{"compound": "zinc-blende InP", "space_group": "F-43m", "system": "Si on In's site next to interstitial H, charge 0, C3v symmetry, local vibrational mode: the highest of 7, mainly a stretch of Si-H", "method": "r²SCAN", "harmonic wavenumber ν̃ [cm^-1]": 1915, "ω_harm (64-site cell, 1 k-point) [cm^-1]": 1908, "harmonic frequency with the defect's H replaced by D [cm^-1]": 1373, "harmonic wavenumber for ²⁸Si → ³⁰Si isotopic substitution at the Si atom of the defect [cm^-1]": 1913}
{"compound": "hydroxylated (0001) surface of α-Al₂O₃ with a bridging OH density of 15.3 nm⁻²", "system": "reaction O-H* + O-AlBr2* → (O)2AlBr* + HBr (later ligand exchange; following O-H* + AlBr3 → O-AlBr2* + HBr; the grafted Al is bonded to one O and two OH of the surface), 1.37 nm² surface cell", "method": "ωB97M-V//r2SCAN+rVV10", "remark": "not checked against measurements", "ΔE_rxn (separated products) [eV]": 0.77, "reaction energy, final state = products on the surface before desorption [eV]": 0.41, "E_des of the gaseous product [eV]": 0.36}
{"compound": "4H-SiC", "space_group": "P63mc", "system": "Y on Si's site, on the quasi-cubic site of Si, net spin 0 μB at charge +1 and 1 μB at charge 0", "method": "DD-r2SCAN", "remark": "the spin is unsure; may be a broken-symmetry spin state", "trap level Et − Ev (+/0) [eV]": 0.41, "trap depth Ec − Et (+/0) [eV]": 3.09}
{"compound": "amorphous-phase WO₃", "system": "one Ar atom", "method": "PBE0-D3(BJ) on r2SCAN+rVV10 geometries", "remark": "not checked against measurements; a learned potential made the glass; its cells are open ones, with large voids; in some cells counted from a lower form of the glass", "solution energy at the most stable site (relative to the free gas, negative if bound, median of 3 cells) [eV]": -0.24}
{"compound": "bare m-HfO₂(1̄11)", "system": "band of the Mo-O stretch of O bonded to Hf and Mo (one mode per cell) at the reacting site after the step MoCl5 → MoCl4* + Cl*, cell area 1.3 nm²", "method": "GGA-PBEsol", "remark": "such values missed their lab check in r2SCAN+rVV10; the product may have lower forms", "band position (harmonic approximation) [cm^-1]": 817}
{"compound": "titanium monosilicide", "space_group": "Pnma", "system": "interstitial Ar (Arᵢ) diffusion", "method": "r²SCAN", "remark": "not checked against measurements; the small cell strains the interstitial, raising its energy; the small cell strains the saddle, raising its energy; the barrier for three-dimensional diffusion is at rougher settings; one hop wasn't confirmed by a DFT saddle, so a barrier may be higher", "migration barrier for 3D diffusion without ZPE correction [eV]": 2.08, "Em (3D diffusion, with ZPE) [eV]": 2.07}
{"compound": "β-gallium sesquioxide", "space_group": "C2/m", "system": "substitutional Pd on the Ga site, charge -1, spin 1, on the Ga site with 6 O at a mean 2.00 Å, about Cs symmetry, nucleus: O with 2 Ga at 1.79 Å and 1 Pd at 2.12 Å, 2.12 Å from the atom with the most spin", "method": "HSE", "p-orbital spin population in the atom's PAW sphere [electrons]": 0.053}
{"compound": "vanadium aluminium carbide", "space_group": "P6₃/mmc", "system": "vacancy-assisted Zr migration, on the Al sublattice, in a pair with one Al vacancy", "method": "r²SCAN", "Zr magnetic moment in the lowest-energy configuration [Bohr magnetons]": 0, "defect relaxation volume in the ground state [Å³]": 6.9, "shortest Zr-V distance in the lowest-energy state [angstrom]": 2.77, "shortest Zr-Al distance in the lowest-energy state [angstrom]": 2.92}